Computed values

Compound & Case & Theory & Remark & Result \\
\hline
an isolated pair of neutral Cl and Zn atoms & lowest electronic state found, head-on collision, by centre-of-mass energy & scalar-relativistic MP2 & not checked against measurements & turning-point distance for a collision energy of 1 eV 1.640 Å; turning-point distance for a collision energy of 3 eV 1.559 Å; turning-point distance for a collision energy of 10 eV 1.398 Å; turning-point distance for a collision energy of 30 eV 1.189 Å; turning-point distance for a collision energy of 100 eV 0.919 Å; turning-point distance for a collision energy of 300 eV 0.701 Å \\
bare Cu(111) & I atom (bonded to 3 Cu of the surface; one of 2 alike) of intact adsorbed SiH2I2, coverage 1.14 per nm² & RPBE ΔSCF on r2SCAN+rVV10 geometries & not checked against measurements; partly dissociated, with a bond stretched by over 18%; at best metastable, as a reacted form is lower & I 3d5/2 BE shift (after adding the work function of the surface without adsorbates, reference: I attached to Si in SiH$_2$I$_2$ vapor) -2.26 eV \\